Calculated properties

formula; symmetry; functional; remark; formation energy referenced to the P3m1 phases of Pb₃Sn₃S₄Se₂ and Pb₃Sn₃S₄Te₂ [meV/atom]
Sn₆Pb₆S₈Te₃Se; No. 8; DFT-PBEsol; -; 3.446
Pb6Sn6S8TeSe3; Cm; DFT (LDA); doubtful: it includes the strain energy of another functional's geometry; 3.285